Compound	Space group	System	Functional	Remark	Result
low-k organosilicate glass (SiCOH) with a 1:3 CH3:Si ratio (Si30C10O55H30 supercell)	-	one Ne atom	transition-state theory on r2SCAN on r2SCAN+rVV10 geometries	not checked against measurements; the glass is a bond-switching model; uncertain by an order of magnitude or more; a real film may be far more permeable	log10 of the permeability coefficient in mol/(m·s·Pa) at infinite dilution and 25 °C, median over 5 simulation cells -16.8; log10 of the permeability coefficient in mol/(m·s·Pa) at infinite dilution and 200 °C, median over 5 simulation cells -15.5; log10 of the permeability coefficient in mol/(m·s·Pa) at infinite dilution and 400 °C, median over 5 simulation cells -14.8
Cu2O(100) with 5.6 bridging OH per nm² (a model of copper's native oxide)	-	reaction O-H* + Hf(NMe2)4 → O-Hf(NMe2)3* + HNMe2 (Hf(NMe2)4 = tetrakis(dimethylamido)hafnium) at a full inhibitor layer of acetylacetone (enol) (bound by Hacac + OH* → C5H7O2* + H2O; 2.8 per nm²), 1.43 nm² cell	r2SCAN+rVV10	not checked against measurements	apparent barrier (transition state vs. separated reactants) 1.47 eV; surface reaction barrier starting from the adsorbed state 2.09 eV; reaction energy before product desorption, relative to the separated reactants 0.68 eV; ΔE, separated reactants → separated products 0.79 eV
bare Ge(100) slab with p(2×2) dimer buckling	-	N atom (in F2N; bonded to 2 F, and to Ge of the surface) of reacted NF3 (split into F2N (on Ge) and F (on Ge)), surface concentration Γ = 0.78 nm⁻²	PBEsol ΔSCF on r2SCAN+rVV10 geometries	not checked against measurements; other products may be lower; less sure, as electrons probably drifted into a level that the hole pulls down	N 1s chemical shift referenced to the nitrogen atom bonded to 3 F in the free NF3 molecule -7.96 eV
reactant complex of the gas-phase oxidative addition Rh(Me-amd)(CO) + H2O → RhH(Me-amd)(OH)(CO)	-	singlet; Me-amd: N,N'-dimethylacetamidinate	ωB97X-D3(BJ)	-	O–H distance (bond broken in the reaction) 0.97 angstrom; MBO of the O–H bond that breaks in the reaction 0.96; distance between the Rh and O atoms that become bonded in the reaction 2.19 angstrom; Mayer bond index of the Rh-O bond that the reaction creates 0.28; distance between the Rh and H atoms that become bonded in the reaction 2.63 angstrom; Mayer bond index of the Rh-H bond that the reaction creates 0.00
stepwise complex formation reaction [VCl(H2O)5]²⁺ + Cl⁻ ⇌ [VCl2(H2O)4]⁺ + H2O in aqueous medium	-	-	r2SCAN-D4/SMD//B3LYP-D4 with 12 explicit outer waters	the same calculation in ωB97M-V/SMD missed its lab check; the method's mean absolute error on like measurements is 1.9 log units	log K for binding at 25 °C -1.5
one Re atom on free-standing graphene with a six-atom hole (one ring) whose 6 rim atoms each carry one H	-	-	r2SCAN+rVV10	this method missed its lab check	E_f of the penetration transition state (μ_Re = bulk Re) 7.77 eV; saddle-point energy for permeation through the sheet, relative to an adatom on the pristine sheet -0.03 eV
H_i near the a-HfO2/a-Al2O3 interface	-	0.8 Å from interface 2 in a-Al2O3, bonded to 1 O for q = +1 and to 2 Hf for q = -1	HSE06	one site in one model; not converged with the cell's size; its depth differs with its charge; this method missed its lab check; includes rebonding	ΔQ (+1/-1) 19.7 amu^½ Å
clean rutile-SnO2(110) slab	-	Cl atom (bonded to Sn of the surface) of the adsorbed product of the step MoO2Cl2 → MoO2Cl* + Cl*, surface concentration Γ = 0.78 nm⁻²	r2SCAN on r2SCAN+rVV10 geometries	the product may have lower forms	net Bader charge of the chlorine atom in the ground state -0.57 e; atoms-in-molecules (AIM) charge on Cl with the core vacancy present and its charge counted 0.11 e; gain in QTAIM electron population of the adsorbate due to the core hole (exaggerates the charge transfer) 0.26
β-Si3N4	P63/m	Si on N's site next to interstitial H, charge -1, spin 1/2, on the N site with 3 Si at a mean 1.74 Å, about C1 symmetry, nucleus: Si with 4 N at 1.71 to 1.74 Å, 4.75 Å from the atom with the most spin	HSE06	this charge is never the stable one; the isotropic part lacks core polarization	²⁹Si isotropic hyperfine coupling constant -21.7 MHz; anisotropic HF interaction constant b for ²⁹Si (defined by A∥ = a + 2b) -1.23 MHz
intermediate in the gas-phase exchange of ligands between RhCl(CO)2 and AlI3 to give RhI(CO)2 and AlClI2	-	singlet, both breaking and forming bonds present	ωB97X-D3(BJ)	-	distance between the Al and Cl atoms that become bonded in the reaction 2.21 angstrom; Mayer bond index of the Al-Cl bond that the reaction creates 0.78
an O vacancy near the interface of SiO2 on Si0.75Ge0.25(001) strained to Si	-	1.8 Å into the amorphous SiO2 from interface 1, at a site bonded to 2 Si, Fermi level at the VBM of Si0.75Ge0.25, against O2 molecules	r2SCAN	one site in one model; not checked against measurements	formation energy, charge state 0 5.30 eV
substitutional Cl on Al sites at the Al3Sc(111)/TiN(111) interface (Ti-terminated TiN)	-	areal solute density 1/0.87 nm⁻², commensurate 1:4 surface cells, θ = 0°, ε(TiN) = -3.4%, -3.4%	RPBE	not checked against measurements; an idealized interface, with no sites tried inside the TiN	E_seg at the most stable segregation site, relative to a substitutional site in bulk Al3Sc (negative if bound) -0.36 eV